Calculations on a two-dimensional crystal of ZrAsBr (in-plane uniaxial ε = +1.2%, ⊥ shortest lattice translation) with PBE0@PBE (remark: doubtful) yield an ionization energy of 5.8 eV.

With HSE06, we obtain for a two-dimensional crystal of ZrPb<sub>3</sub>S<sub>8</sub> an ionization energy of 7.2 eV.

With PBEsol, we obtain for a two-dimensional crystal of WTe<sub>2</sub> (in-plane uniaxial ε = -1.6%, ⊥ shortest lattice translation) an ionization energy of 4.7 eV.

Calculations on a two-dimensional crystal of AlI<sub>3</sub> (biaxial in-plane strain ε = +1%) with PBEsol yield an ionization energy of 6.3 eV.

With HSE06, we obtain for a two-dimensional crystal of ZrSn<sub>3</sub>S<sub>8</sub> (biaxial in-plane strain ε = +1.2%) an ionization energy of 7.4 eV.

Calculations on a two-dimensional crystal of SnZnSe<sub>2</sub> with r2SCAN (remark: doubtful) yield an ionization energy of 5.5 eV.

With PW91, we obtain for a two-dimensional crystal of WMoO<sub>6</sub> (-1.2% uniaxial strain along the shortest lattice vector) (remark: doubtful) an ionization energy of 8.1 eV.

Calculations on a 2D sheet of Bi2SSeTe with LDA (remark: doubtful) yield an ionization energy of 6.4 eV.